RhFeTi4 (P4/mmm) by HSE12+SOC → density of states within about 0.2 eV of the Fermi level 0.459 states/eV per atom
CaSr6Ba2 (100) surface (C2/m), 12.5 Å thin film by PBEsol (remark: doubtful) → density of states within about 0.2 eV of the Fermi level 1.605 states/eV per atom